Calculated properties

Calculations on monoclinic F2NbO4V (#4) with r2SCAN yield a formation energy of -2.77 eV per atom.